DFT results

molybdenum disilicide (MoSi2) (I4/mmm), (001) cleavage through a layer of substitutional Hf on Mo sites, C11b structure with 2.44 Hf atoms per nm² (equivalently 1 per 4 2D primitive cells), neutral cell, separation between planes 1.33 Å apart, both cleavage faces terminated by Si by r2SCAN meta-GGA (remark: not checked against measurements) -> change in the relaxed work of separation per Hf atom (its segregation energy from the crystal to the new surface, negative if it embrittles) -1.52 eV, relative change in the relaxed work of separation (from the pure crystal's) -12.0 %, relaxed work of separation (both faces together) 4.33 J/m²